HSE06 run on O-deficient site (V_O) with added H close to the a-HfO2/a-InGaZn4O7 interface, 0.2 Å into the amorphous HfO2 from interface 1 (remark: one site in one model) finished: integrated spin density in charge state +1 = 0.00 μ_B, nearest-neighbour distance of the H atom (H–Zn), q = +1 = 1.664 Å, atomic charge of H in the intrinsic atomic orbital basis, charge state +1 = -0.49 e
HSE06 on r²SCAN+rVV10 geometries run on α-PbO2-type TiO2 with 2 N for O and 1 O vacancy in 8 formula units, lowest arrangement found, stress-free (remark: the same calculation in r2SCAN+rVV10 missed its lab check; the α-PbO2-type cell is partly reconstructed; these methods wrongly put other TiO2 phases below rutile; the α-PbO2-type cell's phonons weren't tested) finished: ΔE vs. rutile = 20.3 meV per formula unit
rev-vdW-DF2 run on layer of Si adatoms on the (110) surface of CoSi2 with mixed Co-Si termination, 1.21 nm² cell (remark: not checked against measurements; lies above a mixture of thinner and denser layers in rev-vdW-DF2) finished: E_form per adsorbate (mean, 2.5 nm⁻², reference states SiH4(g), H2(g)) = -0.27 eV, E_form per adsorbate (mean, 4.9 nm⁻², reference states SiH4(g), H2(g)) = -0.30 eV, E_form per adsorbate (mean, 7.4 nm⁻², reference states SiH4(g), H2(g)) = -0.29 eV, E_form per adsorbate (mean, 9.9 nm⁻², reference states SiH4(g), H2(g)) = -0.31 eV
HSE06 (partly with r²SCAN force constants) + T-matrix and Boltzmann transport run on C (Fd-3m, #227), Se substitutional (SeC), neutral, 1e20 defects/cm³ (remark: the same calculation in r2SCAN missed its lab check; from a small supercell, whose images affect the defect strongly; rough, as an atom is too loosely held to be harmonic; rough, as it relaxed to another structure than r2SCAN's; that move may be an artifact of one k-point; rough, as its distortion may be an artifact of one k-point) finished: lattice thermal conductivity at room temperature with defect scattering from the mass difference only = 641 W/mK, lattice thermal conductivity at room temperature with defect scattering from force-constant changes only = 332 W/mK
LAK on r²SCAN geometries run on amorphous Ga-Zn-O with Ga:Zn = 1:2, Zn atom (bonded to 4 O at 1.93 to 2.01 Å), defect-free, quenched sample 2 (remark: such values missed their lab check; a learned potential made the glass) finished: ⁶⁷Zn quadrupole coupling C_Q (eQV_zz/h) = 26.9 MHz
RPBE on rescaled r²SCAN geometries run on CoAl (Pm-3m, #221), Cl in an interstitial position (Cl_i), most stable site, Cl next to 4 Co and 2 Al, Cl taken from HCl with release of H2 (remark: not checked against measurements; run without spin, though r2SCAN would give the crystal moments; the small cell strains the interstitial, raising its energy) finished: E_sol (no ZPE) = 7.94 eV, ZPE-corrected solution energy (ZPE from r2SCAN) = 7.97 eV
r²SCAN run on Si (Fd-3m, #227), ordered B-for-Si substitution (1 per 8 Si sites), neutral Si7B cell of symmetry P-43m, in tension along [111], other stresses relaxed finished: smallest silicon–boron separation at maximum stress between atoms that were neighbours at zero strain = 2.07 Å, length of the longest original Si–B bond at the stress maximum = 2.57 Å, d_min(Si–Si) at peak stress (neighbor pairs of the unstrained lattice) = 2.38 Å, longest Si–Si bond length at peak stress (bonds as defined in the unstrained crystal) = 2.64 Å
B2GP-PLYP-D3(BJ)//ωB97X-D3(BJ) run on the gas-phase ion-pair formation e⁻ + Mo(iPrCp)2H → Mo(iPrCp)2⁺ + H⁻ + e⁻ (remark: not checked against measurements) finished: thermochemical threshold at 0 K = 7.86 eV